Calculated properties

1. amorphous mixed oxide of indium, gallium and zinc in the atomic proportions 1:3:2, O atom (neighbours Ga at 1.82 Å (which has 4 O), Zn at 2.03 Å (4 O), In at 2.13 Å (5 O), Zn at 2.37 Å (5 O)), defect-free, quenched sample 4, rearranged to a lower-energy structure, broadened by 1 eV, energy axis aligned to the experimental ZnO peak: r²SCAN with half a core hole (remark: such values missed their lab check; a learned potential made the glass) leading-edge position of the O K-edge XAS at σ$_{abs}$ = 0.25 Mb 532.19 eV, spectral centroid E$_{c}$ of the oxygen K-edge absorption in the range 528 to 548 eV 538.75 eV, location of the 1st of 2 maxima in the O K-edge absorption cross-section 534.3 eV, photon energy of O K-edge absorption peak 2 of 2 537.6 eV
2. amorphous mixed oxide of indium, gallium and zinc in the atomic proportions 5:1:6, O atom (of a hydroxyl; neighbours In at 2.15 Å (which has 6 O), In at 2.19 Å (6 O), In at 2.37 Å (5 O); H at 0.971 Å; 0.97 Å from the defect) at interstitial H (charge +1; as a hydroxyl; nearest metals In at 2.6 Å, In at 2.6 Å, In at 2.7 Å, In at 2.8 Å and Zn at 3.5 Å), broadened by 1 eV, energy scale aligned to the experimental peak of ZnO: r²SCAN with a full core hole (remark: such values missed their lab check; a learned potential made the glass; includes a lasting rearrangement of the glass) leading-edge position of the O K-edge XAS at σ$_{abs}$ = 0.25 Mb 533.24 eV, spectral centroid E$_{c}$ of the oxygen K-edge absorption in the range 528 to 548 eV 539.29 eV, location of the 1st of 3 maxima in the O K-edge absorption cross-section 535.5 eV, photon energy of O K-edge absorption peak 2 of 3 539.6 eV, photon energy at the 3rd of 3 O K-edge absorption maxima 543.3 eV